compound, symmetry, theory, crystallographic density Dx [g/cm³], average nearest-neighbor distance [Å], a [Å], length of lattice vector b [Å], c lattice constant [Å], conventional unit cell angle β [deg]
NbPtTe4, P2/m, PBE+D3(BJ), 8.598, 2.733, 5.763, 3.818, 7.010, 91.41